According to DFT-PBEsol, MnN2O6 in Pa-3, No. 205 (ε_[111] = -1%, uniaxial) has a net magnetization of 0.56 Bohr magnetons per atom.